| Crystal | Symmetry | Case | Method | Result |
|---|---|---|---|---|
| ordered AlAs₀.₅Sb₀.₅ | P4̄m2, no. 115 | - | DFT-PBE | Debye characteristic temperature from elastic data 325.9 K |
| Ba2SrTi3O9 | Pmm2 | +2% uniaxial strain along [010] | MACE-MPA-0 (machine-learned potential) | V/N 13.1 Å^3/atom |